First-principles data

PtAl₂ [Fm3̄m, cubic], Mo solute, element-rich limits at μi = μi(pure element) or where a vacancy formation energy reaches zero, other compounds neglected by RPBE on r2SCAN geometries (remark: the same calculation in r2SCAN missed its lab check) -> Pt-rich equilibrium activation enthalpy of diffusion via V_Al, with its most stable site as the zero of energy 2.10 eV, equilibrium activation energy Q for diffusion via Al vacancies in the Al-rich limit, measured from its lowest-energy site 4.07 eV
reactant complex (RC) for the abstraction SiH₃N(CH₃)₂(g) + Br(g) → SiH₃N(CH₂)(CH₃)(g) + HBr(g), calculated as a doublet by r2SCAN-D4//ωB97X-D3(BJ) (remark: not checked against measurements) -> enthalpy at 298 K with respect to the infinitely separated reactants -79.7 kJ/mol
α-quartz SiO₂(0001) surface with 9.7 F atoms/nm², etch step (*O)SiF3 + CF4(g) → *OCF3 + SiF4(g) (CF4 breaking the last Si-O back bond; once the site has reacted with 1 HF), in-plane cell area of 1.44 nm² by HSE06-D3(BJ)//r2SCAN+rVV10 (remark: r2SCAN+rVV10 missed its lab check on barriers) -> activation energy from the adsorbed state 4.66 eV, transition-state energy relative to the separated reactants 4.53 eV, energy barrier for the back reaction from the adsorbed product complex 4.51 eV, max(E_later − E_earlier) over all pairs of states on the reaction pathway, desorption included 4.66 eV
polar orthorhombic ZrO₂ (S.G. 29, Pca21), 1.56% O site vacancies, uncompensated, (001) film at -2% biaxial strain (Zr₃₂O₆₃ cell), homogeneous polar-to-reversed-polar path via tetragonal symmetry by HSE06 on r2SCAN+rVV10 geometries -> calculated bandgap (at the transition state) 2.27 eV
alpha-quartz GeO2 [P3121], vacancy of Ge, net spin 0 μB at charge 0 and 1 μB at charge -1, in a metastable form at charge -1 by HISS (remark: one charge is never the lowest (negative U); from an extrapolated curve; such values missed their lab check) -> reorganisation energy λ for q = -1, starting at the q = 0 equilibrium geometry 1.87 eV, Huang–Rhys factor S for relaxation in charge state -1 from the geometry of charge state 0 90
amorphous In-Zn oxide (In:Zn = 1:1), O atom (neighbours In at 2.12 Å (which has 5 O), In at 2.14 Å (5 O), Zn at 2.15 Å (4 O), In at 2.19 Å (5 O); 2.6 Å from the defect) at an O vacancy with one H 3.6 Å away (charge -1; as H on metal; the missing O was bonded to 1 In and 3 Zn; the metals nearest to the vacant site are In at 2.0 Å, Zn at 2.1 Å, In at 2.4 Å, In at 2.6 Å and Zn at 3.1 Å) by HSE06 ΔSCF on r2SCAN geometries (remark: not checked against measurements; a learned potential made the glass; it may ionize in a larger cell; metals trap two of the electrons, and in HSE06 such forms are almost never as stable as charge +1; without the cell's charged background, about 0.2 eV higher per unit of positive charge) -> core-electron binding energy shift ΔCEBE of O 1s from the O mean in the defect-free film 0.32 eV
wurtzite GaN with 25% Zn and 25% Ge on the cation sublattice, fully relaxed Ga₂₄Zn₁₂Ge₁₂N₄₈ supercell, one special quasi-random structure by LDA (remark: not checked against measurements) -> kt² 1.3 %
gaseous Fe(CO)4(NMe3), name: tetracarbonyl(trimethylamine)iron by ωB97M-V//ωB97X-D3(BJ) -> Fe 3d character of the added electron's orbital in the dissociated anion 51 %, C 2p character of the added electron's orbital in the dissociated anion 26 %, O 2p character of the added electron's orbital in the dissociated anion 17 %, RMS orbital radius r_rms of the additional electron in the fragmented negative ion 1.6 Å
CCCHC(CF₂)O* → CCCHC(CF)O* + F*, Al/Cu-terminated θ-CuAl₂(101) by harmonic transition-state theory on optB88-vdW//rev-vdW-DF2 (remark: the same calculation in rev-vdW-DF2 missed its lab check on barriers) -> 200 °C forward rate constant, log10(k/s⁻¹) 7.8, 300 °C forward rate constant, log10(k/s⁻¹) 8.6, 400 °C forward rate constant, log10(k/s⁻¹) 9.1, log10 of the reverse rate constant in s⁻¹ at 300 °C, per site at unit coverages -6.5
adsorbate-free Mo (110) facet, C atom (in C11H10Co2O5; bonded to O and Co, and to 3 Mo of the surface; one of 4 alike) of the adsorbed product of the step CCTBA → CO* + C11H10Co2O5* (CCTBA dissociates at its Co-C bond), surface coverage 0.89 nm⁻² by PBEsol ΔSCF on r2SCAN+rVV10 geometries (remark: its lab check passed, but had no case like this; the product may have lower forms) -> C 1s BE (vs. EF, one-point calibration to experiment) 284.92 eV
V_O with 2 F added near the interface of Al₂O₃ on Ga-terminated GaAs(001), 0.1 Å into the amorphous Al2O3 from interface 1, the upper cation-terminated (001) face of GaAs against Al2O3 by HSE (remark: one site in one model; includes a wider rearrangement of the stack; not checked against measurements) -> EB (positive = exothermic binding) from 2 atomic F, same charge 0 on both sides of the reaction 9.69 eV
one Ne guest atom on free-standing monolayer 1H-MoS₂ with a top-and-bottom pair of V_S (closest possible) by HSE06-D3(BJ) on r2SCAN+rVV10 geometries (remark: r2SCAN+rVV10 missed its lab check on the few such cases measured) -> Ead at the equilibrium physisorption distance (negative means bound) -0.064 eV
bixbyite In2O3 [Ia-3], N on O's site next to Ti on In's site, charge 0, on the In site with 6 O at 2.13 to 2.23 Å, atom: N with 1 Ti at 1.86 Å and 3 In at 2.22 to 2.25 Å, part of the defect by r²SCAN -> ground-state Bader charge of N -1.47 e
hydroxylated anatase TiO2(001), with 4.7 terminal OH per nm², intact adsorbed acetylacetone (enol), coverage 0.78 per nm² by r2SCAN on r2SCAN+rVV10 geometries (remark: the real surface's full reconstruction is left out) -> adsorption-induced vacuum level shift ΔE_vac (relative to the surface without adsorbate) -0.96 eV
hydroxylated α-Al2O3(0001), with 15.3 bridging OH per nm², band of the bend of OH bonded to two Al (the 2nd highest in wavenumber of 4 such; one mode per cell) at the reacting site after the step O-SiMe3* + ZnEt2 → O-ZnEt* + SiMe3Et (earlier: SiMe3(NMe2) binds at O-H and loses NMe2 as HNMe2), 1.4 nm² cell by GGA-PBEsol (remark: not checked against measurements; another conformer than in r2SCAN+rVV10; the product may have lower forms) -> IR intensity per cell with the field normal to the surface 26 km/mol
gaseous Fe(C2Me2)(CO)4, name: (2-butyne)tetracarbonyliron by B2GP-PLYP-D3(BJ)//ωB97X-D3(BJ) (remark: not checked against measurements; the double hybrid and the other functionals disagree; spin-contaminated) -> electron affinity (adiabatic, anion in loosely held pieces) -0.30 eV